Computed values

Within r2SCAN, HfAl2Ge (hafnium aluminum germanide) in I-4m2, no. 119 is found to have a bulk modulus of 113 GPa.

Within r2SCAN, the (100) surface of SrH(OH) in P21/m is found to have an ionization potential of 5.14 eV.